Computed values

Task: estimate the r2SCAN meta-GGA result for Ca8Zn6CdGa in Cmmm.
Answer: formation enthalpy -0.28 eV/atom

Task: estimate the DFT-LDA result for mu-Mo$_6$Fe$_7$ (remark: doubtful: it includes the strain energy of another functional's geometry).
Answer: formation enthalpy -0.13 eV/atom

Task: estimate the r2SCAN meta-GGA result for HfScNO$_2$ in I2$_1$2$_1$2$_1$.
Answer: formation enthalpy -3.06 eV/atom

Q: What does DFT (PBEsol) give for Au5BiS4 in P-1?
A: The formation enthalpy is -0.04 eV/atom.